* (110) face of silicon with one hydrogen atom bonded to each outermost atom, recoil ejection of SiH from the surface, kick 50° from the outward normal at a random open azimuth to the group SiH as a whole, which has 3 Si-Si bonds to the surface and whose Si lies 1.22 Å below the highest atom, 1.25 nm² cell at 0 K: DFT (r2SCAN) (remark: Bader's method divides the host's own bonds unreliably) Bader charge of the kicked Si (before the kick) 0.54 e, mean Bader charge of the Si bonded to it (before the kick) 0.49 e
* (100)-oriented Si0.5Ge0.5 (2×1 reconstruction, starting termination of one H per dimer atom, subsequent HF uptake of 0.8 nm⁻²), recoil ejection of SiHF from the surface, T = 0 K, supercell area 1.22 nm², outward normal recoil of the whole SiHF species, with its Si atom 1.47 Å deeper than the topmost atom and 2 Si–Si bonds to the surface: DFT (r2SCAN) (remark: Bader's method divides the host's own bonds unreliably) Bader charge of the kicked Si (before the kick) 1.46 e, mean Bader charge of the Si bonded to it (before the kick) 0.11 e